First-principles data

- PdCd (space group Pnma): DFT-PBEsol min. optical phonon freq. at Γ (imag. as negative) 69.13 1/cm
- FrScTe2 (space group P63/mmc): MS0 average volume per atom 37.4 Å³/atom